DFT results

[PET-OMat-S (machine-learned potential)] monoclinic MgCd3HgTe5 (010) [Cm, no. 8], thickness t = 9.2 Å: surface formation energy = 0.19 J m⁻²
[DFT (LDA)] tetragonal YScIn2N4 (110) [P4mm, no. 99], thickness t = 11.7 Å (remark: doubtful: it includes the strain energy of another functional's geometry): surface formation energy = 1.09 J m⁻²
[DFT (PBEsol)] orthorhombic Ba3Ge4 (100) [Immm, no. 71], thickness t = 8.5 Å: surface formation energy = 0.52 J m⁻²
[hybrid DFT (HSE06)] TaNiAl2 [P4/mmm], (110) surface, 6.0 Å film (remark: doubtful: it includes the strain energy of another functional's geometry): surface formation energy = 2.13 J m⁻²
[PET-OMat-S (machine-learned potential)] tetragonal Al2GeS (110) [I-42d, no. 122], thickness t = 3.9 Å: surface formation energy = 0.48 J m⁻²
[DFT (PBEsol)] beta-TeO3 (10-10), thickness t = 5.7 Å: surface formation energy = 1.18 J m⁻²
[DFT (r2SCAN)] tetragonal SnS (110) [P4/nmm, no. 129], thickness t = 8.8 Å: surface formation energy = 0.21 J m⁻²
[r2SCAN+D3(BJ)] tetragonal AgSn (100) [I4/m, no. 87], thickness t = 10.6 Å (remark: doubtful: it includes the strain energy of another functional's geometry): surface formation energy = 0.79 J m⁻²
[SG4] Cd4HgSe2Te3 [R3m], (010) surface, 9.0 Å film (remark: doubtful: it includes the strain energy of another functional's geometry): surface formation energy = 0.20 J m⁻²
[DFT (r2SCAN)] orthorhombic TiRh5 (100) [Cmmm, no. 65], thickness t = 3.8 Å: surface formation energy = 2.65 J m⁻²
[MACE-MPA-0 (machine-learned potential)] rhombohedral PtNi3 (11-20) [R-3m, no. 166], thickness t = 5.2 Å: surface formation energy = 2.14 J m⁻²
[PET-OMat-S (machine-learned potential)] NaCl-type NpN (001), thickness t = 9.6 Å: surface formation energy = 1.12 J m⁻²